| Formula | Space group | Functional | Result |
|---|---|---|---|
| PrSbO4 | #14 | DFT-r2SCAN | one-dimensional rms displacement of Pr atoms at 0 K 0.033 angstrom; one-dimensional rms displacement of Sb atoms at 0 K 0.028 angstrom; one-dimensional rms displacement of O atoms at 0 K 0.056 angstrom |
| tritin tetroxide (Sn3O4) | #14 | r²SCAN+rVV10 | one-dimensional rms displacement of Sn atoms at 0 K 0.035 angstrom; one-dimensional rms displacement of O atoms at 0 K 0.058 angstrom |
| HgCdTe2 | I-42d | r²SCAN+rVV10 | one-dimensional rms displacement of Hg atoms at 0 K 0.049 angstrom; one-dimensional rms displacement of Cd atoms at 0 K 0.050 angstrom; one-dimensional rms displacement of Te atoms at 0 K 0.043 angstrom |
| ε-tricopper antimonide | #59 | DFT-r2SCAN | one-dimensional rms displacement of Cu atoms at 0 K 0.052 angstrom; one-dimensional rms displacement of Sb atoms at 0 K 0.038 angstrom |
| CrTeS4 | P2/m | r²SCAN+rVV10 | one-dimensional rms displacement of Cr atoms at 0 K 0.042 angstrom; one-dimensional rms displacement of Te atoms at 0 K 0.037 angstrom; one-dimensional rms displacement of S atoms at 0 K 0.051 angstrom |
| In2CuAgTe4 | #82 | r²SCAN+rVV10 | one-dimensional rms displacement of Ag atoms at 0 K 0.052 angstrom; one-dimensional rms displacement of Cu atoms at 0 K 0.054 angstrom; one-dimensional rms displacement of In atoms at 0 K 0.044 angstrom; one-dimensional rms displacement of Te atoms at 0 K 0.041 angstrom |
| CaYO4B | #62 | DFT-r2SCAN | one-dimensional rms displacement of Ca atoms at 0 K 0.047 angstrom; one-dimensional rms displacement of Y atoms at 0 K 0.035 angstrom; one-dimensional rms displacement of B atoms at 0 K 0.053 angstrom; one-dimensional rms displacement of O atoms at 0 K 0.057 angstrom |
| Co5NiO12 | #2 | r²SCAN+U+rVV10 | one-dimensional rms displacement of Ni atoms at 0 K 0.034 angstrom; one-dimensional rms displacement of Co atoms at 0 K 0.035 angstrom; one-dimensional rms displacement of O atoms at 0 K 0.050 angstrom |
| Ca3SbP | Pnma | r²SCAN+rVV10 | one-dimensional rms displacement of Ca atoms at 0 K 0.058 angstrom; one-dimensional rms displacement of Sb atoms at 0 K 0.045 angstrom; one-dimensional rms displacement of P atoms at 0 K 0.052 angstrom |
| Mo2LaSrO8 | #82 | r²SCAN+U | one-dimensional rms displacement of Sr atoms at 0 K 0.040 angstrom; one-dimensional rms displacement of La atoms at 0 K 0.034 angstrom; one-dimensional rms displacement of Mo atoms at 0 K 0.036 angstrom; one-dimensional rms displacement of O atoms at 0 K 0.062 angstrom |
| quadruple perovskite Ru4Cu3NaO12 | - | DFT-r2SCAN | one-dimensional rms displacement of Na atoms at 0 K 0.069 angstrom; one-dimensional rms displacement of Cu atoms at 0 K 0.037 angstrom; one-dimensional rms displacement of Ru atoms at 0 K 0.029 angstrom; one-dimensional rms displacement of O atoms at 0 K 0.054 angstrom |
| La2Ag2O2SeS | P4mm | DFT-r2SCAN | one-dimensional rms displacement of Ag atoms at 0 K 0.051 angstrom; one-dimensional rms displacement of La atoms at 0 K 0.034 angstrom; one-dimensional rms displacement of O atoms at 0 K 0.057 angstrom; one-dimensional rms displacement of Se atoms at 0 K 0.044 angstrom; one-dimensional rms displacement of S atoms at 0 K 0.056 angstrom |